Computed values

transition-state theory on optB88-vdW//r2SCAN+rVV10 (no better than guessing on published processes) predicts that the initial uptake of tetrakis(dimethylamido)hafnium after the inhibitor acetylacetone (enol) (100 Pa; a layer with a one-molecule gap in each cell wherever it stays) on clean W(110) vs. amorphous HfO₂ with 6.7 OH/nm² (precursor pressure of 10 Pa) (remark: r2SCAN+rVV10 missed its lab check on sticking probabilities; first steps on ideal surfaces, not a film's selectivity; one patch of a glass that a learned potential made; the limits are for a further step that takes 1 s or no time; this approach missed its lab check on selectivity; uptake on HfO2 is rough; uptake on W(110) is rough) has a lower bound on the orders of magnitude by which uptake is faster on W(110) than on HfO₂ at 150 °C of 1.2, a lower bound on the orders of magnitude by which uptake is faster on W(110) than on HfO₂ at 250 °C of 0.9, a lower bound on the orders of magnitude by which uptake is faster on W(110) than on HfO₂ at 350 °C of 0.7, a log10(uptake rate on W(110) / uptake rate on HfO₂) at 150 °C, upper limit of 11.9, a log10(uptake rate on W(110) / uptake rate on HfO₂) at 250 °C, upper limit of 9.6 and a log10(uptake rate on W(110) / uptake rate on HfO₂) at 350 °C, upper limit of 8.0.